Computed values

Formula	Symmetry	Case	experimental value	Functional	Calculated energy band gap [eV]
cadmium silicon phosphide	I-42d	-0.8% uniaxial strain parallel to [110]	unstrained CdSiP2 (chalcopyrite, I-42d): band gap 2.2 eV (0 K)	r2SCAN0+SOC	2.84